Computed values

PBE+U gives Al2VF9 (Cmcm, no. 63) a heat of formation of -3.65 eV per atom. optB88-vdW gives MoRuN2 (R-3m, no. 166) a heat of formation of -0.07 eV per atom. DFT-PBE gives In2CO3 (P63/mcm, no. 193) (remark: doubtful: it includes the strain energy of another functional's geometry) a heat of formation of -1.00 eV per atom. DFT (LDA) predicts that InCoAgPd3 (P3m1, no. 156) has a heat of formation of -0.08 eV per atom.